Calculated properties

| formula | case | method | remark | result |
|---|---|---|---|---|
| orthorhombic Pca2₁ Hf$_{0.5}$Zr$_{0.5}$O$_{2}$ | (011) film, -1% biaxial strain, one Hf$_{16}$Zr$_{16}$O$_{64}$ SQS | r2SCAN+rVV10 | - | mean Born dynamical charge of Hf 5.25 e; mean Born dynamical charge of Zr 5.34 e; mean Born dynamical charge of O -2.65 e |
| RuAl(110) slab, initially bare, with Br surface coverage of 16.0 atoms per square nanometre | A = 1.00 nm² per surface cell | r2SCAN+rVV10 | a rebuilt layer, which a real surface needn't reach; from a provisional projection; r2SCAN+rVV10's magnetism here may be an artefact | average Ru-Al back-bond ICOHP before surface modification (bonds that stay intact, surface Ru that receives 2 added Br) -1.93 eV; final-state average ICOHP of the unbroken back bonds to Al of surface Ru atoms having 2 added Br neighbors -1.76 eV |